1. the gas-phase dissociation CH2NH2 → CH2=NH + H, parent molecule: aminomethyl radical: CCSD(T)//ωB97X-D3(BJ) (remark: not checked against measurements) 0 K bond dissociation energy 1.54 eV
2. gaseous AsH(NHtBu), name: (tert-butylamido)hydridoarsenic: ωB97M-V//ωB97X-D3(BJ) (remark: not checked against measurements) adiabatic ionization potential 6.73 eV
3. rhombohedral SrCu2Ga (space group #166): PBEsol + Boltzmann transport with electron-phonon scattering (remark: the same calculation in r2SCAN missed its lab check on Hall coefficients for a constant mean free path; so anisotropic that a polycrystal's value can lie far from the mean; the functionals disagree on the Hall coefficient's sign) normal Hall coefficient at 295 K (low field along a, negative for n-type conduction) 0.650 ×10⁻¹⁰ m³/C, ordinary weak-field Hall coefficient at 295 K with the field along the c axis (negative for electron-like carriers) 0.283 ×10⁻¹⁰ m³/C, direction-averaged initial slope dρ_H/dB of the ordinary Hall resistivity at 295 K (negative if electron-like) 0.528 ×10⁻¹⁰ m³/C, phonon-limited Hall mobility at 295 K from direction-averaged transport coefficients 3.9 cm²/Vs
4. B-tantala, germanium replacing tantalum (Ge_Ta): G0W0 from r²SCAN + r²SCAN relaxation energies (remark: a charge may not be stable; the host's gap is unsure; the carriers probably lie mostly on the host's atoms; not converged with the cell's size; not checked against measurements) charge-state transition level (0/-1) referenced to the VBM 0.60 eV
5. HI adsorbed on the Al-terminated RuAl(100) surface: rev-vdW-DF2 (remark: this method missed its lab check) Ead (negative = bound) -0.37 eV
6. thermal ALD of CoSi2 on Si-terminated CoSi2(111) from CoCp(CO)2, then Si3H8, doses: 10 Pa for 2 s then 100 Pa for 10 s, with 5 s purges: a mean-field microkinetic model on RPBE//rev-vdW-DF2 (worse than guessing on published processes) (remark: this model missed its lab check; growth from the precursor alone may be false; the model has no sink for the precursor's carbon, so any that stays limits growth; no growth of CoSi2; that may be false, as this functional puts deposition too far uphill; not yet steady) net Co growth per cycle at 400 °C 0.00 atoms/nm², net Si growth per cycle at 400 °C 0.028 atoms/nm²
7. Y–Ba pair (neutral atoms, isolated), lowest-energy spin-unrestricted solution found: scalar-relativistic r²SCAN net unpaired electron count at an internuclear distance of 0.35 Å 1, net unpaired electron count at an internuclear distance of 0.4 Å 1, net unpaired electron count at an internuclear distance of 0.45 Å 1, net unpaired electron count at an internuclear distance of 0.5 Å 5, net unpaired electron count at an internuclear distance of 0.6 Å 1, net unpaired electron count at an internuclear distance of 0.7 Å 3
8. rutile GeO2 (space group P42/mnm), N on O's site next to a vacancy of O, in its lowest form at each charge: r²SCAN (remark: not checked against measurements) relaxation volume ΔV_rel of the +2 charge state, Fermi energy at the valence band edge 4.6 Å^3, Ω_rel for q = +2 with EF at the conduction-band minimum 21.1 Å^3
9. amorphous form of InGaZnO4, Zn atom (bonded to 5 O; 2.71 Å from the defect) at interstitial H (charge -1; as H on metal; nearest metals Zn at 1.7 Å, Ga at 1.8 Å, Zn at 2.7 Å, Ga at 2.9 Å and Zn at 3.0 Å): r²SCAN (remark: such values missed their lab check; a learned potential made the glass; usually not the lowest form at this charge; the sign means little, as η is near 1) ⁶⁷Zn quadrupole coupling C_Q (eQV_zz/h) -18.5 MHz, EFG asymmetry parameter η 0.90
10. tetragonal Al4Ca (space group #139), native calcium interstitial (Ca_i): r²SCAN + transition-state theory with r²SCAN vibrations (remark: this method missed its lab check on diffusion in compounds; a lower path may exist) lg D of the defect itself, ⊥ c, 300 °C, D in cm² s⁻¹ -12.5
11. amorphous HfO2 with 6.7 OH per 100 Å² of surface, reaction C11H19O2* + H* → Hthd at a full inhibitor layer of 2,2,6,6-tetramethyl-3,5-heptanedione (enol) (bound by Hthd + OH* → C11H19O2* + H2O; 1.7 per nm²), supercell area of 1.19 nm²: r²SCAN+rVV10 (remark: one patch of a glass that a learned potential made) QTAIM charge of the reacting Hf atom at the transition state 2.71 e, QTAIM charge of the reacting H atom at the transition state 0.67 e
12. Al solute at the CSL-matched Cu(111)‖Mo(110) interface, minimum-energy site, one solute / 1.11 nm², 10:8 surface supercell match, θ = 5.3°, Mo strains 0.3% and -1.7%: r²SCAN (remark: an idealized interface, with no sites tried inside the Mo) nearest Cu neighbour distance from the Al solute 2.50 angstrom, nearest Mo neighbour distance from the Al solute 2.68 angstrom, QTAIM charge of the Al solute 1.57 e, aluminum solute atomic volume from Voronoi analysis 12.7 Å^3
13. gaseous IrCl2Br2⁻, triplet, anion of: dibromodichloroiridium: PBE0-D3(BJ)//ωB97X-D3(BJ) (remark: the singlet is spin-contaminated, so the true gap is probably about twice this) ΔE_elec(singlet − triplet) 0.26 eV
14. decomposition of *CHC to *CH and *C over PtSi(011) with Si termination (axis convention b < a < c): harmonic transition-state theory on optB88-vdW//rev-vdW-DF2 (remark: the same calculation in rev-vdW-DF2 missed its lab check on barriers; the surface itself rearranges; only an estimate, as no saddle converged) log10 of the forward rate constant in s⁻¹ at 200 °C -15.5, log10 of the forward rate constant in s⁻¹ at 300 °C -10.9, log10 of the forward rate constant in s⁻¹ at 400 °C -7.6, 300 °C reverse rate constant per site at unit coverages, log10(k/s⁻¹) 7.9
15. bare NiAl(110) surface, Al atom (bonded to C and 2 Cl, and to Ni of the surface) of intact adsorbed AlMeCl2, surface concentration Γ = 1.08 nm⁻²: r²SCAN on r²SCAN+rVV10 geometries net Bader charge of the aluminum atom in the ground state 2.18 e, q_Bader(Al) with the core hole (hole charge included) 1.59 e, increase in the adsorbate's Bader electron population with the core hole (an overestimate of the charge transfer) 1.23
16. reaction Ru(dmbd)(CO)2* → Ru(CO)2* + dmbd* on Ru(0001), dmbd: 2,3-dimethylbutadiene: optB88-vdW//rev-vdW-DF2 (remark: this method puts whole depositions too far uphill) energy change of the surface reaction, each species adsorbed on its own -0.01 eV
17. gas-phase dissociative ionization e⁻ + GeMeCl2 → GeCl2⁺ + CH3 + 2 e⁻: ωB97M-V//ωB97X-D3(BJ) (remark: not checked against measurements) 0 K thermochemical limit for the reaction 11.34 eV
18. the gas-phase dissociative electron attachment e⁻ + CF2ClBr → CF2Br⁻ + Cl: B2GP-PLYP-D3(BJ)//ωB97X-D3(BJ) (remark: not checked against measurements) 0 K thermochemical limit for the reaction 1.12 eV
19. short-circuited capacitor of tetragonal P4mm KNbO3(001) with TiC(001) electrodes, 16 cation planes thick, ending in NbO2 below and KO above, rock-salt TiC strained to fit the film, abrupt single-domain model, polarized toward the top interface, at the interface that the polarization points toward: r²SCAN+rVV10 (remark: not checked against measurements; the electrode is strained by up to 8.1%) areal density of K(film)–C(electrode) contacts 25.4 per nm², min. contact length (film K to electrode C) 3.30 angstrom, avg. contact length, film K to electrode C 3.30 angstrom
20. AlN(10-10), with one NH2 on each top Al and one H on each top N, band of the rock of NH2 bonded to Al (mixed with the wag of NH2 bonded to Al; the lower in wavenumber of 2 such; 4 modes per cell) at the reacting site after the step N-H* + HfCl4 → N-HfCl3* + HCl, 0.9 nm² cell: rev-vdW-DF2 (remark: the product may have lower forms; less sure, as it couples to atoms that were held) ω_harm (intensity-weighted mean) 677 1/cm
21. the aqueous conversion of [Bi(C2H3O2)(H2O)6]²⁺ (dodecahedral, singlet, ligand bound by 2 carboxyl O) to [Bi(C2H3O2)(H2O)7]²⁺ (square antiprismatic, singlet, ligand bound by 1 carboxyl O), balanced by liquid water; ligand, in any protonation state: acetate: LC-ωPBE-D3(BJ)/SMD//B3LYP-D4 with no outer waters (remark: not checked against measurements) ΔG°(25 °C) 20.2 kJ mol⁻¹
22. CH3CHO* → CH3CO* + H* on Ir(111): optB88-vdW//rev-vdW-DF2 (remark: not checked against measurements) energy change of the surface reaction, each species adsorbed on its own -0.82 eV
23. CaTiO3 (perovskite, 8 f.u. cell, 2 Zr in place of Ti), SQS, no configurational averaging, zero stress, space group: P21, pseudocubic axes: a ≤ b ≤ c: PBEsol on r²SCAN+rVV10 geometries (remark: not checked against measurements; functionals give different space groups) mean Ca Born charge Z* parallel to a 2.46 e, avg. Ca Born effective charge (BEC, bb component) 2.43 e, avg. Ca Born effective charge (BEC, cc component) 2.42 e, mean Zr Born charge Z* parallel to a 6.39 e, avg. Zr Born effective charge (BEC, bb component) 6.54 e, avg. Zr Born effective charge (BEC, cc component) 5.81 e
24. bromine transfer from adsorbed SiHBr to the Si-terminated (10-11) surface of hexagonal MoSi2 to form adsorbed SiH: harmonic transition-state theory on rev-vdW-DF2 (remark: this method missed its lab check on barriers; the surface itself rearranges) 300 °C reverse rate constant per site at unit coverages, log10(k/s⁻¹) 4.9
25. gaseous H2Se, name: hydrogen selenide: ωB97M-V without VV10//ωB97X-D3(BJ) (remark: not checked against measurements) α_iso (static, electronic) 4.64 Å^3
26. gaseous Pt(O2CH)⁺, cation of: (formato)platinum: ωB97M-V//ωB97X-D3(BJ) ground-state spin multiplicity (2S + 1) 1
27. a 5-atom Co cluster on graphene, unreacted with the surface: rev-vdW-DF2 (remark: the same calculation in r2SCAN+rVV10 missed its lab check) energy of the heaped or upright form less the flat-lying form -1.18 eV
28. dehydrated amorphous SiO2 with strained, exposed Si sites and 1.4 free OH/nm², C atom (bonded to 3 H and Si; C-Si 1.84 Å) of intact adsorbed SiMe3(OEt), surface concentration Γ = 0.69 nm⁻²: PBEsol ΔSCF on r²SCAN+rVV10 geometries (remark: not checked against measurements; one small patch, and a learned potential made the glass; the surface is metastable, as it has a lower form) core-level C 1s binding-energy shift (relative to C bonded to 3 H and Si in gaseous SiMe3(OEt)) 0.15 eV
29. clean tungsten (110) surface, MoO2Cl2 adsorbed on a full inhibitor layer of butylphosphonic acid (bound by BuPO3H2 → PC4H10O3* + ½ H2; 5.4 per nm²), supercell area of 1.48 nm²: transition-state theory on rev-vdW-DF2//r²SCAN+rVV10 (remark: not checked against measurements; the adsorbed precursor is ionized, so this holds only at about one per cell; with estimated vibrations) Arrhenius activation energy of molecular desorption at 400 °C 0.77 eV, decadic logarithm of the molecular desorption rate constant in s⁻¹ at 250 °C 9.0, decadic logarithm of the molecular desorption rate constant in s⁻¹ at 400 °C 10.7, decadic logarithm of the molecular desorption rate constant in s⁻¹ at 550 °C 11.7
30. rupture of the Si–N linkage upon HF2⁻ attack on Si(NH2)2F–NHSiH3 (a molecular model of silicon nitride) in aqueous media, associative attack at 1 molar etchant, with 2 more water molecules included explicitly: ωB97M-V/SMD//B3LYP-D4 (remark: this method missed its lab check; probably overstates the barrier, as another protonated group would leave first; ωB97M-V's Si-N barriers are far below those from measured etch rates) gas-phase electronic energy component of the Gibbs free energy of activation at 25 °C 76.5 kJ mol⁻¹, solvation contribution to the Gibbs free energy of activation (implicit solvent, 25 °C) -14.1 kJ mol⁻¹, ZPE part of the Gibbs barrier (25 °C) -4.7 kJ mol⁻¹, thermal correction to ΔH‡ at 25 °C (ZPE not included) -0.2 kJ mol⁻¹, entropic barrier −TΔS‡ at 25 °C 0.3 kJ mol⁻¹
31. hydrogen-free silicon oxycarbide glass with 9 atomic percent carbon (simulated as Si42C10O64), reaction Si-O + HCl → Si-Cl + H-O of one molecule with one Si-O bond, one 1.63 Å bond taken as typical, in a 134° Si–O–Si linkage with 4 O on the attacked Si and 2 Si on the leaving-group O, on reaching the transition state: r²SCAN+rVV10 (remark: the glass is a bond-switching model; the attacked bond doesn't fully break) distance between the attacked Si and the leaving O 1.84 angstrom, r(Si_attacked–Cl_molecule) 2.37 angstrom, separation of the migrating hydrogen from the molecule-derived chlorine 2.07 angstrom, distance between the leaving O and the transferred H 1.00 angstrom
32. the second intermediate in the aqueous cleavage of the In-Sb bond of InCl2(H2O)-SbH2 (a cluster model of InSb) by HCl, 3 further explicit waters, etchant at 1 mol/L, its parts already together, a path on which the metal first binds the new group; at this point: with the bond whole and a new group other than water on the metal: B3LYP-D4/C-PCM In-Sb bond distance (bond to the leaving group) 3.035 angstrom